With r2SCAN+rVV10, we obtain for melt-quenched amorphous silicon-carbon-nitrogen (46 at.% Si, 20 at.% C and 34 at.% N, 2.993 g/cc) (remark: a learned potential made the glass) a harmonic heat capacity at 100 K of 0.148 kJ/(kg K), a harmonic heat capacity at 150 K of 0.308 kJ/(kg K), a harmonic heat capacity at 200 K of 0.461 kJ/(kg K), a harmonic heat capacity at 250 K of 0.596 kJ/(kg K), a harmonic heat capacity at 300 K of 0.708 kJ/(kg K) and a harmonic heat capacity at 400 K of 0.872 kJ/(kg K).

With r2SCAN, we obtain for a-Mo–Ti–Si (72 at.% Mo, 16 at.% Ti and 12 at.% Si) (remark: a learned potential made the glass) a harmonic heat capacity at 100 K of 0.178 kJ/(kg K), a harmonic heat capacity at 150 K of 0.234 kJ/(kg K), a harmonic heat capacity at 200 K of 0.262 kJ/(kg K), a harmonic heat capacity at 250 K of 0.278 kJ/(kg K), a harmonic heat capacity at 300 K of 0.287 kJ/(kg K) and a harmonic heat capacity at 400 K of 0.297 kJ/(kg K).

With r2SCAN, we obtain for a-Co–Si–B (75 at.% Co, 15 at.% Si and 10 at.% B) (remark: a learned potential made the glass; some cells are partly ordered) a harmonic heat capacity at 100 K of 0.229 kJ/(kg K), a harmonic heat capacity at 150 K of 0.326 kJ/(kg K), a harmonic heat capacity at 200 K of 0.383 kJ/(kg K), a harmonic heat capacity at 250 K of 0.418 kJ/(kg K), a harmonic heat capacity at 300 K of 0.441 kJ/(kg K) and a harmonic heat capacity at 400 K of 0.466 kJ/(kg K).

Calculations on melt-quenched amorphous Ge–Si–Te–S (44 at.% Ge, 13 at.% Si, 13 at.% Te and 30 at.% S) with r2SCAN+rVV10 (remark: a learned potential made the glass) yield a harmonic heat capacity at 100 K of 0.230 kJ/(kg K), a harmonic heat capacity at 150 K of 0.291 kJ/(kg K), a harmonic heat capacity at 200 K of 0.327 kJ/(kg K), a harmonic heat capacity at 250 K of 0.349 kJ/(kg K), a harmonic heat capacity at 300 K of 0.363 kJ/(kg K) and a harmonic heat capacity at 400 K of 0.379 kJ/(kg K).